Formula  Symmetry  Functional  Volume [Å³ per atom]
Hf3Te4  C2/m  r2SCAN meta-GGA  27
Cs4HfSe4  I-42m  r²SCAN+rVV10  42
Al16N16O15SeZn16  Cm  r²SCANh  11
Ba2Sb3Sn  Pnma  r²SCAN+rVV10  36